crystal & space group & method & result \\
\hline
Y$_2$ScIn$_2$ & P4/mbm, #127 & DFT-r2SCAN & electrons per atom (filled shells, Y 4d) 2.0; band centre from the Fermi level (filled shells, Y 4d) -1.26 eV; electrons per atom (filled shells, Sc 3d) 1.5; band centre from the Fermi level (filled shells, Sc 3d) -0.85 eV; electrons per atom (filled shells, In 5s) 1.2; band centre from the Fermi level (filled shells, In 5s) -5.57 eV \\
RbAgYF$_5$ & C2/c, #15 & DFT-r2SCAN & electrons per atom (filled shells, Rb 4p) 6.0; band centre from the valence band top (filled shells, Rb 4p) -8.93 eV; electrons per atom (filled shells, Ag 4d) 9.9; band centre from the valence band top (filled shells, Ag 4d) -0.74 eV; electrons per atom (filled shells, Y 4d) 1.0; band centre from the valence band top (filled shells, Y 4d) -4.04 eV \\
EuGa2Al2 & I4/mmm & DFT-r2SCAN & electrons per atom (filled shells, Ga 4p) 2.3; band centre from the Fermi level (filled shells, Ga 4p) -3.41 eV; electrons per atom (filled shells, Al 3p) 1.9; band centre from the Fermi level (filled shells, Al 3p) -4.12 eV \\
Li$_2$HgAlF$_8$ & Cmmm, #65 & DFT-r2SCAN & electrons per atom (filled shells, Hg 5d) 9.5; band centre from the valence band top (filled shells, Hg 5d) -4.81 eV; electrons per atom (filled shells, Al 3p) 0.5; band centre from the valence band top (filled shells, Al 3p) -3.34 eV; electrons per atom (filled shells, F 2p) 5.7; band centre from the valence band top (filled shells, F 2p) -2.20 eV \\
HfRhIrAl & F$\bar{4}$3m, #216 & DFT-r2SCAN & electrons per atom (filled shells, Al 3p) 2.2; band centre from the Fermi level (filled shells, Al 3p) -4.36 eV \\
C4H7NO6P2S2 & P-1 & r2SCAN+rVV10 & electrons per atom (filled shells, C 2p) 2.8; band centre from the valence band top (filled shells, C 2p) -5.22 eV; electrons per atom (filled shells, H 1s) 0.5; band centre from the valence band top (filled shells, H 1s) -7.39 eV; electrons per atom (filled shells, P 3p) 1.2; band centre from the valence band top (filled shells, P 3p) -5.94 eV \\
LiMnFeF6 & P321 & r2SCAN+U & electrons per atom (filled shells, Mn 3d) 5.1; band centre from the valence band top (filled shells, Mn 3d) -1.62 eV; electrons per atom (filled shells, Fe 3d) 5.5; band centre from the valence band top (filled shells, Fe 3d) -6.75 eV; electrons per atom (filled shells, F 2p) 5.7; band centre from the valence band top (filled shells, F 2p) -4.21 eV \\
Gd$_2$Si$_4$CN$_6$ & P2$_1$/c, #14 & DFT-r2SCAN & electrons per atom (filled shells, Gd 5d) 1.3; band centre from the valence band top (filled shells, Gd 5d) -2.65 eV; electrons per atom (filled shells, Gd 4f) 7.1; band centre from the valence band top (filled shells, Gd 4f) -3.44 eV; electrons per atom (filled shells, Si 3p) 1.3; band centre from the valence band top (filled shells, Si 3p) -4.49 eV \\
BaSnP$_2$ & C2/c, #15 & r2SCAN+rVV10 & electrons per atom (filled shells, Ba 5p) 6.0; band centre from the valence band top (filled shells, Ba 5p) -13.12 eV; electrons per atom (filled shells, Sn 5s) 1.2; band centre from the valence band top (filled shells, Sn 5s) -8.11 eV; electrons per atom (filled shells, Sn 5p) 2.3; electrons per atom (filled shells, P 3p) 4.2 \\
Cu(C3H4O3N)2·2H2O & P-1 & r2SCAN+rVV10 & electrons per atom (filled shells, C 2p) 2.5; band centre from the valence band top (filled shells, C 2p) -5.44 eV; electrons per atom (filled shells, O 2p) 4.7; band centre from the valence band top (filled shells, O 2p) -4.34 eV \\
Sr$_2$Hf$_3$O$_8$ & C2/m, #12 & DFT-r2SCAN & electrons per atom (filled shells, Hf 5d) 1.7; band centre from the valence band top (filled shells, Hf 5d) -2.61 eV; electrons per atom (filled shells, O 2p) 5.0; band centre from the valence band top (filled shells, O 2p) -1.62 eV \\
FeGa & R$\bar{3}$m, #166 & DFT-r2SCAN & electrons per atom (filled shells, Fe 3d) 6.8; band centre from the Fermi level (filled shells, Fe 3d) -2.79 eV; electrons per atom (filled shells, Ga 4s) 1.2; band centre from the Fermi level (filled shells, Ga 4s) -7.05 eV; electrons per atom (filled shells, Ga 4p) 2.4; band centre from the Fermi level (filled shells, Ga 4p) -4.24 eV \\